Computed values

compound & system & method & remark & log10[k(25 °C)/s⁻¹] for crossing the barrier & log10[k(250 °C)/s⁻¹] for crossing the barrier & log10[k(600 °C)/s⁻¹] for crossing the barrier \\
\hline
Si0.5Ge0.5(100) 2×1 with a single Cl bonded to each dimer atom & etch step (*Si)2GeCl2 → the surface without it + GeCl2(g) (GeCl2 leaving; once the site has reacted with 1 Cl2), bonded neighbors of one Ge in the initial state: Cl (2.14 Å), Cl (2.24 Å), Si (2.37 Å), Si (2.46 Å), lateral cell area 1.22 nm² & transition-state theory on HSE06-D3(BJ)//r²SCAN+rVV10 & r2SCAN+rVV10 missed its lab check on barriers; a lower path may exist; includes the strain of a crowded layer; one random arrangement of the alloy & -11.6 & -0.8 & 4.9 \\